DFT results

fluorinated α-Al2O3(1-102), with 8.2 terminal F and 8.2 bridging F per nm² | r2SCAN ΔSCF on r2SCAN+rVV10 geometries (remark: its lab check passed, but had no case like this; the surface is metastable, as it has a lower form; its calibration, in a metal, may not carry over) | aluminum 2p3/2 ionisation energy (interior line, approx. 6 Å below the surface, relative to vacuum, calibrated against a single measured line) 84.35 eV